First-principles data

cubic antiperovskite Ca₃SbN (ion: N, by: vacancy, directions: 1) was studied in a learned potential (on structures that it relaxed and DFT didn't), where its MLIP migration energy for vacancy-mediated N diffusion along the most favorable pathway equals 3.74 eV.